formula & symmetry & theory & remark & result \\
\hline
B20 PtAl & P213 & TPSS & - & average DOS within approximately ±0.2 eV of the Fermi level 0.210 states/eV per atom \\
Cu2NiSr & R3m, No. 160 & DFT-PBEsol & - & average DOS within approximately ±0.2 eV of the Fermi level 0.464 states/eV per atom; mean Fermi velocity ⟨v_F⟩ 5.320 10⁵ m/s; Hill shear modulus 31.03 GPa; VRH Young's modulus 80.96 GPa; C11 169.6 GPa; C12 61.01 GPa \\
AlSr & Cmcm, No. 63 & WC & - & average DOS within approximately ±0.2 eV of the Fermi level 0.889 states/eV per atom; mean Fermi velocity ⟨v_F⟩ 3.271 10⁵ m/s \\
AlCoPtZr & F-43m, No. 216 & DFT-PBEsol & not the ground state & average DOS within approximately ±0.2 eV of the Fermi level 0.800 states/eV per atom; mean Fermi velocity ⟨v_F⟩ 2.776 10⁵ m/s; spin polarisation in the vicinity of the Fermi level -20.13 %; C11 159.6 GPa; C12 182.0 GPa; C44 50.07 GPa \\
BCaRu2Zn2 & P4/mmm, No. 123 & DFT (LDA) & - & average DOS within approximately ±0.2 eV of the Fermi level 0.669 states/eV per atom \\
S2SeSn2Te & P3m1, No. 156 & r2SCAN+D3(BJ) & - & average DOS within approximately ±0.2 eV of the Fermi level 0.186 states/eV per atom \\
IrSc2Zn & Fm-3m, No. 225 & DFT (LDA) & - & average DOS within approximately ±0.2 eV of the Fermi level 0.549 states/eV per atom; mean Fermi velocity ⟨v_F⟩ 5.141 10⁵ m/s \\
Sc2HfAlN & P4/mmm & LDA+SOC & - & average DOS within approximately ±0.2 eV of the Fermi level 0.512 states/eV per atom \\
GeTi & Cmcm, No. 63 & r2SCAN+SOC & - & average DOS within approximately ±0.2 eV of the Fermi level 0.473 states/eV per atom; mean Fermi velocity ⟨v_F⟩ 2.841 10⁵ m/s \\
Co3NbS4 & P-43m, No. 215 & DFT-r2SCAN & not the ground state & average DOS within approximately ±0.2 eV of the Fermi level 0.371 states/eV per atom; spin polarisation in the vicinity of the Fermi level -100 %; maximum atom-resolved spin moment 2.011 μB \\
Al2Hg & Fm-3m, No. 225 & SOGGA & - & average DOS within approximately ±0.2 eV of the Fermi level 0.269 states/eV per atom; mean Fermi velocity ⟨v_F⟩ 10.19 10⁵ m/s \\
Ag2AlBaMg & Imm2, No. 44 & DFT-PBEsol & - & average DOS within approximately ±0.2 eV of the Fermi level 0.612 states/eV per atom; Drude ħω_p (rms average over x, y and z) 4.513 eV; directionally averaged resistivity–mean free path product 14.90 10⁻¹⁶ Ω m² \\